Calculated properties

PET-OMat-S (machine-learned potential) gives Fe₇Ni in Pmmm, orthorhombic (-2% biaxial strain in the (100) plane) an energy relative to the unstrained cell of 4.651 meV/atom and a mean in-plane stress, positive in tension of -3.121 GPa.